Calculated properties

Formula  Space group  Theory  589 nm refractive index for polarization 25° off the c-axis  Refractive index at 589 nm for light polarized at 6° to a  n (λ = 589 nm, E at 32° to b)
CsBe2MnCl8  P-1  r²SCAN+U+rVV10 shifted to the HSE06 gap  1.60  1.60  1.71